We ran r2SCAN+rVV10 on (La, V) co-doped monoclinic ZrO2 (P21/c) with 9.38% La and 9.38% V on the cation sites (stress-free, Zr26La3V3O64 SQS supercell, one configuration) and found that its β is 97.3 degrees and its cell volume normalized per cation site is 35.92 Å^3.